Calculated properties

At the DFT (r2SCAN) level, an O atom (bonded to 1 In, 1 Ga and 2 Zn; 2.55 Å from the defect) at interstitial H (charge -1; as H on metal; nearest metals Zn at 1.8 Å, Zn at 2.0 Å, Ga at 2.0 Å, Ga at 2.8 Å and Zn at 3.1 Å) in a-InGaZnO4 (cooling rate 3 K/ps) (remark: not checked against measurements; a learned potential made the glass; usually not the lowest form at this charge; without the cell's charged background, about 0.2 eV higher per unit of positive charge; with the core hole its sign may differ) shows a ΔEB(O 1s, initial state) with respect to the pristine-film O average of -0.28 eV and an O 1s binding energy shift in the initial-state approximation, relative to the same atom without the defect of -0.39 eV.